{"formula": "monoclinic Ca2ScNbO6", "sg": "C2/m", "xc": "r2SCAN", "remark": "without LO-TO splitting", "highest Γ-point phonon frequency [cm-1]": 812}
{"formula": "CaCu5-type lanthanum pentanickel", "xc": "r2SCAN", "formation energy from the elements [eV atom⁻¹]": -0.2, "lab value": "formation enthalpy -158.9 kJ/mol (CaCu5 type)"}